Simulation summary

Task: estimate the WC result for the point defect C_N (site 2 of 6) in ScAl2N3 (space group Cm) (x_C = 16.7%) (remark: doubtful).
Answer: cell spin magnetic moment 0.190 Bohr magnetons and maximum local spin moment 0.068 Bohr magnetons